Calculated properties

Ni5Co3B4 in No. 38, ε_biax = -3% in the (001) plane by PBE → mean density of states in a window of roughly ±0.4 eV centred on EF 0.854 states/eV per atom, spin polarization around the Fermi energy -24.80 %, maximum atom-resolved spin moment 0.812 Bohr magnetons, E_strained − E_unstrained 23.74 meV atom⁻¹, average in-plane normal stress (+ tensile, − compressive) -14.67 GPa
Sr3Bi4 in Fdd2 by PBE → mean density of states in a window of roughly ±0.4 eV centred on EF 0.335 states/eV per atom
GeCO4 in No. 125 by PBE (remark: doubtful) → mean density of states in a window of roughly ±0.4 eV centred on EF 0.384 states/eV per atom
Ni2AgCo in No. 191, lattice fixed to that of CoAgCu2 by PBEsol → mean density of states in a window of roughly ±0.4 eV centred on EF 1.617 states/eV per atom, spin polarization around the Fermi energy -75.64 %, maximum atom-resolved spin moment 1.874 Bohr magnetons